compound	case	functional	remark	result
amorphous mixed oxide of indium, gallium and zinc in the atomic proportions 5:1:6	12 O atoms (those within 4 Å of the defect) at an O vacancy (charge 0; the missing O was bonded to 1 In and 3 Zn; nearest metals In at 1.8 Å, Zn at 1.9 Å, Zn at 2.1 Å, Zn at 2.7 Å and Zn at 3.7 Å)	r²SCAN	not checked against measurements; a learned potential made the glass	mean initial-state O 1s binding-energy shift (relative to the same atoms without the defect) 0.05 eV
amorphous Ga-Zn mixed oxide with a molar Ga-to-Zn ratio of 2:1	13 O atoms (those within 4 Å of the defect) at an O vacancy with one H 2.3 Å away (charge -1; as H on metal; the missing O was bonded to 2 Ga and 1 Zn; the metals nearest to the vacant site are Zn at 1.2 Å, Ga at 1.7 Å, Ga at 2.5 Å, Ga at 3.0 Å and Ga at 3.1 Å)	r²SCAN	not checked against measurements; a learned potential made the glass; metals trap two of the electrons; without the cell's charged background, about 0.2 eV higher per unit of positive charge	mean initial-state O 1s binding-energy shift (relative to the same atoms without the defect) -0.19 eV
amorphous In-Ga oxide (In:Ga = 3:1)	12 O atoms (those within 4 Å of the defect) at interstitial H (charge -1; as H on metal; nearest metals In at 1.7 Å, In at 2.1 Å, In at 2.9 Å, Ga at 3.0 Å and In at 3.6 Å)	r²SCAN	not checked against measurements; a learned potential made the glass; usually not the lowest form at this charge; includes a lasting rearrangement of the glass; without the cell's charged background, about 0.2 eV higher per unit of positive charge	mean initial-state O 1s binding-energy shift (relative to the same atoms without the defect) 0.03 eV
amorphous In-Ga oxide (In:Ga = 1:2)	12 O atoms (those within 4 Å of the defect) at an O vacancy (charge 0; the missing O was bonded to 2 In and 1 Ga; nearest metals In at 1.8 Å, Ga at 1.8 Å, In at 2.5 Å, Ga at 3.6 Å and Ga at 3.6 Å)	r²SCAN	not checked against measurements; a learned potential made the glass	mean initial-state O 1s binding-energy shift (relative to the same atoms without the defect) 0.08 eV
amorphous mixed oxide of indium, gallium and zinc in the atomic proportions 3:2:1	11 non-hydroxyl O atoms (those within 4 Å of the defect) at interstitial H (charge -1; as a hydroxyl; nearest metals Ga at 2.4 Å, In at 2.5 Å, In at 2.8 Å, In at 3.0 Å and In at 3.6 Å)	r²SCAN	not checked against measurements; a learned potential made the glass; it may ionize in a larger cell; metals trap two of the electrons, and in HSE06 such forms are almost never as stable as charge +1; without the cell's charged background, about 0.2 eV higher per unit of positive charge	mean initial-state O 1s binding-energy shift (relative to the same atoms without the defect) -0.09 eV
amorphous mixed oxide of indium, gallium and zinc in the atomic proportions 10:1:1	16 O atoms (those within 4 Å of the defect) at an O vacancy with one H 2.7 Å away (charge -1; as H on metal; the missing O was bonded to 3 In; the metals nearest to the vacant site are Ga at 1.6 Å, In at 2.1 Å, In at 2.1 Å, In at 2.2 Å and In at 3.9 Å)	r²SCAN	not checked against measurements; a learned potential made the glass; it may ionize in a larger cell; metals trap two of the electrons, and in HSE06 such forms are almost never as stable as charge +1; without the cell's charged background, about 0.2 eV higher per unit of positive charge	mean initial-state O 1s binding-energy shift (relative to the same atoms without the defect) 0.06 eV
amorphous mixed oxide of indium, gallium and zinc in the atomic proportions 1:4:1	13 O atoms (those within 4 Å of the defect) at an O vacancy (charge +2; the missing O was bonded to 1 In, 1 Ga and 1 Zn; nearest metals Ga at 2.0 Å, Zn at 2.3 Å, In at 2.8 Å, Ga at 3.1 Å and Zn at 3.1 Å)	r²SCAN	not checked against measurements; a learned potential made the glass; includes a lasting rearrangement of the glass; without the cell's charged background, about 0.2 eV higher per unit of positive charge	mean initial-state O 1s binding-energy shift (relative to the same atoms without the defect) 0.14 eV
amorphous mixed oxide of indium, gallium and zinc in the atomic proportions 2:1:1	13 O atoms (those within 4 Å of the defect) at an O vacancy holding one H (charge +1; as H on metal; the missing O was bonded to 1 In, 2 Ga and 1 Zn; nearest metals Ga at 1.8 Å, Zn at 1.8 Å, In at 2.2 Å, Ga at 2.9 Å and In at 3.7 Å)	r²SCAN	not checked against measurements; a learned potential made the glass; without the cell's charged background, about 0.2 eV higher per unit of positive charge	mean initial-state O 1s binding-energy shift (relative to the same atoms without the defect) -0.14 eV
amorphous In-Ga mixed oxide with a molar In-to-Ga ratio of 2:1	14 non-hydroxyl O atoms (those within 4 Å of the defect) at interstitial H (charge +1; as a hydroxyl; nearest metals In at 2.5 Å, In at 2.6 Å, In at 2.8 Å, Ga at 2.8 Å and In at 3.1 Å)	r²SCAN	not checked against measurements; a learned potential made the glass; without the cell's charged background, about 0.2 eV higher per unit of positive charge	mean initial-state O 1s binding-energy shift (relative to the same atoms without the defect) 0.16 eV
amorphous In-Zn mixed oxide with a molar In-to-Zn ratio of 2:1	17 O atoms (those within 4 Å of the defect) at an O vacancy holding two H (charge 0; as two H on metals; the missing O was bonded to 1 In and 2 Zn; nearest metals Zn at 2.0 Å, In at 2.1 Å, Zn at 2.3 Å, In at 3.4 Å and In at 3.4 Å)	r²SCAN	not checked against measurements; a learned potential made the glass	mean initial-state O 1s binding-energy shift (relative to the same atoms without the defect) -0.11 eV
amorphous Ga-Zn mixed oxide with a molar Ga-to-Zn ratio of 1:1	12 O atoms (those within 4 Å of the defect) at an O vacancy holding one H (charge +1; as H on metal; the missing O was bonded to 1 Ga and 3 Zn; nearest metals Ga at 1.9 Å, Zn at 2.1 Å, Zn at 2.7 Å, Ga at 2.8 Å and Zn at 3.1 Å)	r²SCAN	not checked against measurements; a learned potential made the glass; without the cell's charged background, about 0.2 eV higher per unit of positive charge	mean initial-state O 1s binding-energy shift (relative to the same atoms without the defect) 0.08 eV
Ga2O3 in the amorphous phase	13 non-hydroxyl O atoms (those within 4 Å of the defect) at interstitial H (charge -1; as a hydroxyl; nearest metals Ga at 2.5 Å, Ga at 2.6 Å, Ga at 2.9 Å, Ga at 3.2 Å and Ga at 3.2 Å)	r²SCAN	not checked against measurements; a learned potential made the glass; it may ionize in a larger cell; metals trap two of the electrons; without the cell's charged background, about 0.2 eV higher per unit of positive charge	mean initial-state O 1s binding-energy shift (relative to the same atoms without the defect) -0.22 eV
amorphous Ga-Zn mixed oxide with a molar Ga-to-Zn ratio of 1:2	21 non-hydroxyl O atoms (those within 4 Å of the defect) at an O vacancy holding two H (charge +2; as one H on metal and a hydroxyl; the missing O was bonded to 1 Ga and 3 Zn; nearest metals Zn at 1.7 Å, Zn at 2.0 Å, Zn at 2.9 Å, Ga at 3.0 Å and Zn at 3.1 Å)	r²SCAN	not checked against measurements; a learned potential made the glass; includes a lasting rearrangement of the glass; without the cell's charged background, about 0.2 eV higher per unit of positive charge	mean initial-state O 1s binding-energy shift (relative to the same atoms without the defect) 0.09 eV
amorphous In-Ga-Zn oxide (In:Ga:Zn = 2:3:1)	102 O atoms, defect-free, quenched sample 7	r²SCAN	not checked against measurements; a learned potential made the glass	mean initial-state O 1s binding-energy shift (of the 3 bonded to 2 In and 1 Zn, relative to the mean of all) -0.23 eV; mean initial-state O 1s binding-energy shift (of the 4 bonded to 3 In and 1 Zn, relative to the mean of all) 0.13 eV; mean initial-state O 1s binding-energy shift (of the 24 bonded to 1 In and 2 Ga, relative to the mean of all) 0.09 eV; mean initial-state O 1s binding-energy shift (of the 8 bonded to 1 In, 2 Ga and 1 Zn, relative to the mean of all) 0.35 eV; mean initial-state O 1s binding-energy shift (of the 12 bonded to 1 In, 1 Ga and 1 Zn, relative to the mean of all) -0.25 eV
In2O3 in the amorphous phase	12 O atoms (those within 4 Å of the defect) at interstitial H (charge -1; as H on metal; nearest metals In at 1.9 Å, In at 2.1 Å, In at 2.9 Å, In at 3.3 Å and In at 3.4 Å)	r²SCAN	not checked against measurements; a learned potential made the glass; usually not the lowest form at this charge; without the cell's charged background, about 0.2 eV higher per unit of positive charge	mean initial-state O 1s binding-energy shift (relative to the same atoms without the defect) -0.09 eV
amorphous In-Ga mixed oxide with a molar In-to-Ga ratio of 1:5	17 O atoms (those within 4 Å of the defect) at an O vacancy holding two H (charge 0; as two H on metals; the missing O was bonded to 3 Ga; nearest metals Ga at 1.9 Å, Ga at 1.9 Å, Ga at 2.1 Å, Ga at 3.1 Å and Ga at 3.6 Å)	r²SCAN	not checked against measurements; a learned potential made the glass	mean initial-state O 1s binding-energy shift (relative to the same atoms without the defect) -0.01 eV